Calculated properties

Task: estimate the rev-vdW-DF2//r2SCAN+rVV10 result for the reaction NH2* → NH* + H* (decomposition of an adsorbed fragment; the group's H moves to a surface C atom that is two bonds from its site) at two neighbouring top atoms (C-NH2 and bare C) on 4H-SiC(0001̄) that is otherwise covered with H (0.98 nm² surface cell) (remark: r2SCAN+rVV10 missed its lab check on barriers).
Answer: ΔE‡ 1.01 eV and reverse barrier 1.37 eV

Task: estimate the DD-r2SCAN result for a beryllium-for-gallium substitution in beta-gallium oxide [C2/m] (ground-state structure at each charge state q) (remark: the supercell may bias an open shell's anisotropy; not checked against measurements).
Answer: strain derivative of the formation energy in charge state 0 under tensile biaxial strain in the (001) plane 140 meV/% and strain derivative of the defect formation energy under uniaxial tension along [100], charge state 0 28 meV/%

Q: What does PBEsol on HSE06 geometries give for a defect pair of a silicon vacancy and a nitrogen vacancy in beta-silicon nitride (charge 0, spin 1/2, on the N site with 3 Si at a mean 1.73 Å, about Cs symmetry, nucleus: Si with 4 N at 1.63 to 1.77 Å, 4.28 Å from the atom with the most spin, mean of 2 alike) (remark: the isotropic part lacks core polarization)?
A: The isotropic HFCC of ²⁹Si is 3.60 MHz and the anisotropic part b of the silicon-29 hyperfine interaction (where A∥ = a + 2b) is -0.72 MHz.

Q: What does LAK on r2SCAN geometries give for an O atom (bonded to 1 In and 3 Zn at 1.93 to 2.11 Å) in In-Ga-Zn oxide (amorphous, 1:1:2 metal atomic ratio) (pristine, quenched model 6) (remark: such values missed their lab check; a learned potential made the glass)?
A: The electric quadrupole coupling constant C_Q of the O-17 nucleus is -2.53 MHz.

Task: estimate the r2SCAN result for a pair of substitutional Ti and S atoms on the Cu sublattice of Cu (copper) [Fm3̄m] (4.54 Å pair in a 108-site cell, parent sites 4.37 Å apart, 2 host atoms common to both first shells) (remark: this method missed its lab check on indium's pairs in Cu and Ag).
Answer: binding energy of the complex (positive if association is favoured) 0.036 eV

Q: What does HSE06 on r2SCAN geometries give for an O atom (bonded to 3 In and 1 Zn; 2.21 Å from the defect) at an O vacancy (charge +2; the missing O was bonded to 2 In and 2 Zn; nearest metals In at 2.0 Å, Zn at 2.3 Å, Zn at 2.3 Å, In at 3.0 Å and Zn at 3.4 Å) in In-Ga-Zn oxide (amorphous, 3:1:1 metal atomic ratio) (remark: such values missed their lab check; a learned potential made the glass; includes a lasting rearrangement of the glass)?
A: The electric quadrupole coupling constant C_Q of the O-17 nucleus is -2.36 MHz.

Task: estimate the r2SCAN result for a Ga atom (bonded to 4 O at 1.81 to 1.87 Å) in In-Ga-Zn oxide (amorphous, 1:3:2 metal atomic ratio) (pristine, quenched model 2) (remark: such values missed their lab check; a learned potential made the glass).
Answer: ⁷¹Ga NMR quadrupolar coupling parameter C_Q 14.3 MHz and η (EFG) 0.23

Task: estimate the transition-state theory on rev-vdW-DF2//r2SCAN+rVV10 result for bis(ethylcyclopentadienyl)ruthenium adsorbed on a full inhibitor layer of acetylacetone (enol) (bound by Hacac + OH* → C5H7O2* + H2O; 2.0 per nm²), less one molecule per cell, on amorphous TiO₂ surface with an OH density of 4.1 nm⁻² (surface cell area 1.46 nm², p = 10 Pa) (remark: not checked against measurements; one patch of a glass that a learned potential made; with estimated vibrations).
Answer: log10 θ_mol,eq (fractional, non-reactive) at 250 °C -6.9

Task: estimate the HSE06 on r2SCAN geometries result for a Zn atom (bonded to 4 O; to 5 O without the defect; 2.50 Å from the defect) at an O vacancy holding one H (charge -1; as H on metal; the missing O was bonded to 2 Ga and 1 Zn; nearest metals Ga at 1.9 Å, Zn at 2.5 Å, Ga at 2.9 Å, Ga at 3.1 Å and In at 3.6 Å) in amorphous InGaZnO₄ (a-InGaZnO₄) (remark: such values missed their lab check; a learned potential made the glass; metals trap two of the electrons, and in HSE06 such forms are almost never as stable as charge +1; includes a lasting rearrangement of the glass).
Answer: ⁶⁷Zn NQCC (C_Q) 22.2 MHz

Task: estimate the r2SCAN result for an O atom (bonded to 2 In and 2 Zn; 2.97 Å from the defect) at an O vacancy (charge +2; the missing O was bonded to 3 In and 1 Ga; nearest metals Ga at 2.1 Å, In at 2.5 Å, In at 2.5 Å, In at 2.6 Å and Zn at 2.8 Å) in amorphous In-Ga-Zn oxide (In:Ga:Zn = 4:1:1) (remark: not checked against measurements; a learned potential made the glass; without the cell's charged background, about 0.2 eV higher per unit of positive charge; with the core hole its sign may differ).
Answer: initial-state contribution to the O 1s binding energy shift from the average over O atoms in the defect-free film 0.29 eV and defect-induced initial-state shift in the O 1s binding energy of the same atom 0.32 eV

Task: estimate the ωB97M-V//ωB97X-D3(BJ) result for gaseous LaF (name: lanthanum monofluoride).
Answer: La 5d weight in the excess-electron MO of the relaxed anion 86 %, La 6s weight in the excess-electron MO of the relaxed anion 7 %, fraction of the relaxed anion's excess-electron orbital outside the occupied free-atom shells 7 % and root-mean-square orbital radius r_rms of the excess electron (relaxed anion) 2.0 Å

Q: What does HSE06 (partly with r2SCAN force constants) + T-matrix and Boltzmann transport give for Bi on Si's site in zinc-blende GeSi [F-43m] (ordered model, charge +1, no free-carrier scattering) (remark: the same calculation in r2SCAN missed its lab check on dopants that give free carriers; from a small supercell, whose images affect the defect strongly; the real, disordered material conducts heat much less well)?
A: The defect concentration nd that lowers κL by 10% at 300 K is 6.6e+17 cm^-3 and the defect concentration nd that lowers κL by 50% at 300 K is 2.7e+19 cm^-3.

Q: What does r2SCAN give for Ti at the coincidence interface of Cu(111) with Ta-terminated trigonal Ta2N(0001) (substituting for Cu 3.2 Å from the interface plane, one solute atom per 0.72 nm², matched at 13:9 surface cells, rotated by 13.9°, Ta2N strained by -1.2% and -1.2%) (remark: not checked against measurements; an idealized interface, with no sites tried inside the Ta2N)?
A: The segregation energy relative to a substitutional site in bulk Cu (negative = favorable segregation) is -0.21 eV.

Task: estimate the r2SCAN+rVV10//rev-vdW-DF2 result for adsorbed CH₃N(CH)CH₃ on Al/Rh-terminated RhAl(110) (remark: the same calculation in rev-vdW-DF2 missed its lab check).
Answer: ΔEf (vs. CH₄(g), NH₃(g), H₂(g)) 3.03 eV

Task: estimate the transition-state theory on rev-vdW-DF2//r2SCAN+rVV10 result for the reaction Si2H6(g) + Cl* → SiH3* + SiH3Cl(g) (exchange with a surface group; the two bonds swap partners) at a surface Si atom on Cl-covered Si(001)-2×1 (2.36 nm² cell) (remark: not checked against measurements).
Answer: log10 of the reaction rate per free site in s⁻¹ from the gas at 1 Torr and 400 °C -14.3, log10 of the reaction rate per free site in s⁻¹ from the gas at 1 Torr and 600 °C -10.6, log10 of the reaction rate per free site in s⁻¹ from the gas at 1 Torr and 800 °C -8.3, log10 of the reaction rate per free site in s⁻¹ from the gas at 1 Torr and 1000 °C -6.6 and log10 of the rate constant in s⁻¹ from the adsorbed state at 400 °C -6.0

Q: What does rev-vdW-DF2 give for adsorbed N atom on Al₃Sc(111) with mixed Al–Sc termination?
A: The sum of net atomic Bader charges over the adsorbate is -2.10 e, the Δφ on adsorption at 1.16 nm² per adsorbate is 0.09 eV and the maximum harmonic vibrational wavenumber of the adsorbate is 610 cm⁻¹.

Q: What does PBE0-D3(BJ)/SMD//B3LYP-D4 give for the wet-etch step in which HF in water breaks the Si-C bond of the SiC or SiCO model cluster Si(CH₂SiH₃)(OH)₂-CH₂SiH₃ (3 extra explicit H2O, [etchant] = 1 M, dissociative mechanism) (remark: this method missed its lab check; the change with temperature is unreliable)?
A: The decadic logarithm of the Eyring–Polanyi rate per bond in s⁻¹ at 80 °C with etchant at 1 mol dm⁻³ is -9.7.

Q: What does PBEsol ΔSCF on r2SCAN+rVV10 geometries give for an O atom (in CHO2; bonded to C, and to Al of the surface) of reacted HCOOH (split into CHO2 (on Al) and H (on O)) on amorphous Al2O3 with 7.2 OH per nm² (coverage 0.90 per nm²) (remark: one small patch, and a learned potential made the glass; the surface is metastable, as it has a lower form; other products may be lower)?
A: The EB(O 1s) (adsorbate-free surface E_vac = 0, calibrated to one experimental line) is 537.79 eV and the O 1s BE shift from the substrate signal is 1.74 eV.

Task: estimate the B3LYP-D4/C-PCM result for the intermediate in the aqueous cleavage of the Si-Si bond of Si(OSiH3)(SiH3)(OH)-SiH3 (a cluster model of silicon with oxygen) by F⁻ (3 further explicit waters, etchant at 1 mol/L, associative path; at this point: adduct).
Answer: Si–Si distance to the leaving group 2.357 Å, d(Si–F) of the new bond 1.857 Å and angle between the newly formed bond and the leaving-group bond 85 °

Q: What does B2GP-PLYP-D3(BJ)//ωB97X-D3(BJ) give for gaseous IrCl3⁺ (doublet, cation of: iridium trichloride) (remark: a ground state's spin is unsure)?
A: The electronic energy of the S = 3/2 state relative to the S = 1/2 state is 0.11 eV.

Q: What does LAK on r2SCAN geometries give for an In atom (neighbours O at 2.08, 2.09, 2.12, 2.19 and 2.33 Å; nearest metal Ga at 3.15 Å; 2.22 Å from the defect) at an O vacancy (charge +1; the missing O was bonded to 4 In; nearest metals In at 1.9 Å, In at 2.2 Å, In at 2.3 Å, In at 2.4 Å and Ga at 3.4 Å) in In-Ga-Zn oxide (amorphous, 3:1:2 metal atomic ratio) (remark: a learned potential made the glass; it may ionize in a larger cell)?
A: The integrated s spin density within the atom's PAW sphere is 0.002 electrons, the p spin population ρp inside the atom's PAW sphere is -0.001 electrons and the spin-up minus spin-down d occupation in the atom's PAW sphere is 0.002 electrons.

Task: estimate the r2SCAN + SOC result for NbVP [Pnma] (r2SCAN structure, axes b < a < c).
Answer: ballistic conductance per unit area across the (111) plane 0.629 ×10¹⁵ S/m²

Task: estimate the r2SCAN+rVV10//rev-vdW-DF2 result for the elementary step N₂* → 2N* on the Rh(111) surface (remark: not checked against measurements; the slab's lower magnetic state isn't used).
Answer: energy change of the surface reaction, each species adsorbed on its own -0.54 eV

Task: estimate the PBEsol + SOC + Landauer transport result for Cl at the Σ3 (112) symmetric tilt boundary with a [11̄0] tilt axis in fcc iridium (replacing Ir, 5.52 solute atoms per nm²) (remark: the same calculation in r2SCAN missed its lab check on pure metals' clean boundaries; may not be converged).
Answer: ΔRA relative to the clean boundary 0.239 fΩ m², RA 0.841 fΩ m², average probability of electron reflection 61.5 % and conductance per area from the Landauer formula 0.7318 ×10¹⁵ S/m²